Simulation summary

| Crystal | Space group | Case | Theory | Remark | Isotropic ¹⁷⁷Hf hyperfine coupling a [MHz] | Axial ¹⁷⁷Hf hyperfine coupling b (A∥ = a + 2b) [MHz] |
|---|---|---|---|---|---|---|
| ferroelectric orthorhombic hafnium(IV) oxide | - | La on the Hf site (La(Hf)), charge +2, spin 3/2, about C1 symmetry, nucleus: Hf with 7 O at 2.01 to 2.21 Å, 2.19 Å from the atom with the most spin | HSE | a lower, rearranged state exists; the ground state is unsure; the defect's images may have set the spin's place; the electron may be partly the host's own; the isotropic part lacks core polarization | -10.4 | -0.25 |
| HfZrO4 | Pc | S on O's site, polar orthorhombic phase, Hf and Zr in alternate (001) planes, charge +1, spin 1/2, on the O site with 2 Hf and 1 Zr at a mean 2.11 Å, about C1 symmetry, nucleus: Hf with 6 O at 2.03 to 2.25 Å and 1 S at 2.37 Å, 2.37 Å from the atom with the most spin | r2SCAN on HSE06 geometries | this charge is never the stable one; the isotropic part lacks core polarization | -15.3 | -0.77 |